First-principles data

Crystal  Space group  Case  Theory  Specific surface energy [J m-2]
LaAlGe2(001)  Cmcm, No. 63  11.8 Å thick  GGA-PBEsol  0.64